## clean copper (111) surface, bis(ethylcyclopentadienyl)ruthenium adsorbed on a full inhibitor layer of pyridine (bound by pyridine → C5H4N* + ½ H2; 4.7 per nm²), surface cell area 1.48 nm², p = 10 Pa
transition-state theory on optB88-vdW//r2SCAN+rVV10 results
remark: not checked against measurements; with estimated vibrations
log10 of the equilibrium fractional coverage by the intact molecule, ignoring reactions (250 °C): -7.9

## third transition state in the aqueous cleavage of the Ti-O bond of Ti(OH)3-OSi(OH)3 (a cluster model of a silicate of Ti) by F⁻, 3 further explicit waters, etchant at 1 mol/L, a path on which the metal first binds the new group; at this point: Ti-O breaks
B3LYP-D4/C-PCM results
Ti-O distance (bond to the leaving group): 2.826 Å
magnitude of the imaginary frequency: 67 cm-1

## NiAl (space group Pm-3m), N migration by the interstitial mechanism, at the highest saddle for diffusion in three dimensions, N next to 2 Al and 2 Ni
r²SCAN results
vibrational energy ħω of N in the fixed host (lower of two modes across the path): 72 meV
vibrational energy ħω of N in the fixed host (higher of two modes across the path): 91 meV

## (111)-oriented CoSi2 with a bare surface ending in the atomic planes Si, Co, Si, Co atom (bonded to 3 C and N, and to Si of the surface) of intact adsorbed Co(CO)3(NO), coverage 0.91 × 10¹⁴ cm⁻²
PBEsol ΔSCF on r2SCAN+rVV10 geometries results
remark: not checked against measurements; at best metastable, as a reacted form is lower; less sure for a transition metal in a compound
core-level Co 2p3/2 binding-energy shift (relative to Co bonded to N and 3 C in gaseous Co(CO)3(NO), after adding the adsorbate-free surface's work function): -2.65 eV